Computed values

Ba<sub>8</sub>Sr<sub>2</sub>Au<sub>3</sub>IrO<sub>16</sub> [Pmm2, orthorhombic] / DFT (r2SCAN) / density: 7.50 g/cm3 / formation energy with respect to competing phases: 107 meV per atom / energy of cohesion: 4.86 eV/atom
Ca<sub>3</sub>ZnMnO<sub>6</sub> (calcium zinc manganese oxide) [R-3c, rhombohedral] / DFT (r2SCAN) / density: 4.41 g/cm3 / formation energy with respect to competing phases: -1 meV per atom / energy of cohesion: 5.22 eV/atom
MgGeAs2 [I-42d] / r2SCAN+rVV10 / density: 4.20 g/cm3 / formation energy with respect to competing phases: 13 meV per atom / energy of cohesion: 3.35 eV/atom
Li<sub>6</sub>Nb<sub>2</sub>O<sub>7</sub> (lithium niobium oxide) [P-1, triclinic] / DFT (r2SCAN) / density: 3.83 g/cm3 / formation energy with respect to competing phases: 66 meV per atom / energy of cohesion: 5.25 eV/atom
Ba<sub>2</sub>SrMoO<sub>6</sub> (barium strontium molybdenum oxide) [C2/m, monoclinic] / DFT (r2SCAN) / density: 5.84 g/cm3 / formation energy with respect to competing phases: -16 meV per atom / energy of cohesion: 5.72 eV/atom
intermetallic FePd<sub>3</sub> [I4/mmm, tetragonal] / DFT (r2SCAN) / density: 10.81 g/cm3 / formation energy with respect to competing phases: 6 meV per atom / energy of cohesion: 4.39 eV/atom / N(E<sub>F</sub>): 0.46 per eV per atom
HoNi5Ga7 [Imm2] / DFT (r2SCAN) / density: 8.80 g/cm3 / formation energy with respect to competing phases: 40 meV per atom / N(E<sub>F</sub>): 0.35 per eV per atom
NdCuSb<sub>2</sub> (neodymium copper antimonide) [P4/nmm, tetragonal] / DFT (r2SCAN) / density: 7.78 g/cm3 / formation energy with respect to competing phases: -8 meV per atom / N(E<sub>F</sub>): 0.32 per eV per atom